{"formula": "CdSnO3", "sg": "C2/m", "case": "+2% biaxial strain in the (010) plane", "xc": "GGA-PBEsol", "longest distance from Sn to its first shell of neighbours [Å]": 2.214, "strain normal to the (010) plane [%]": -1.230}
{"formula": "orthorhombic PtPdSn8 intermetallic", "sg": "C222", "xc": "GGA-PBEsol", "longest distance from Sn to its first shell of neighbours [Å]": 2.797}
{"formula": "orthorhombic zinc tin oxide (ZnSnO2)", "sg": "Imma", "case": "at 6 GPa", "xc": "r²SCAN", "longest distance from Sn to its first shell of neighbours [Å]": 2.179, "change in volume [%]": -14.39}
{"formula": "orthorhombic Ag3Zn3CdSn intermetallic", "sg": "Pmm2", "case": "+0.8% biaxial strain in the (100) plane", "xc": "GGA-PBEsol", "longest distance from Sn to its first shell of neighbours [Å]": 3.349, "strain normal to the (100) plane [%]": -1.306}
{"formula": "orthorhombic hafnium tin oxide (HfSnO4)", "sg": "Pmma", "case": "-1.5% biaxial strain in the (100) plane", "xc": "r²SCAN", "longest distance from Sn to its first shell of neighbours [Å]": 2.075, "strain normal to the (100) plane [%]": 1.073}
{"formula": "orthorhombic cadmium tin zinc oxide (CdSn2ZnO4)", "sg": "Pmm2", "xc": "r²SCAN+D3(BJ)", "longest distance from Sn to its first shell of neighbours [Å]": 2.185}
{"formula": "alpha-tin monosulfide", "sg": "Pnma", "case": "-1.2% biaxial strain in the (100) plane", "xc": "rVV10", "longest distance from Sn to its first shell of neighbours [Å]": 2.703, "strain normal to the (100) plane [%]": 0.753}
{"formula": "monoclinic AuCu3Sn4 intermetallic", "sg": "P2/m", "case": "at 4.5 GPa", "xc": "GGA-PBE", "longest distance from Sn to its first shell of neighbours [Å]": 2.819, "change in volume [%]": -5.106}
{"formula": "orthorhombic Pd3Sn intermetallic", "sg": "Pmmn", "case": "-0.8% biaxial strain in the (100) plane", "xc": "GGA-PBEsol", "longest distance from Sn to its first shell of neighbours [Å]": 2.914, "strain normal to the (100) plane [%]": 0.809}
{"formula": "SnGeSe2", "sg": "Pmc21", "xc": "rev-vdW-DF2", "longest distance from Sn to its first shell of neighbours [Å]": 2.840}
{"formula": "β-SnSe", "sg": "Cmcm", "case": "+0.75% biaxial strain in the (010) plane", "xc": "rev-vdW-DF2", "longest distance from Sn to its first shell of neighbours [Å]": 3.046, "strain normal to the (010) plane [%]": -0.120}
{"formula": "Sn3GeSi2N8", "sg": "Pm", "case": "+1.5% biaxial strain in the (001) plane", "xc": "GGA-PBEsol", "longest distance from Sn to its first shell of neighbours [Å]": 2.084, "strain normal to the (001) plane [%]": -1.237}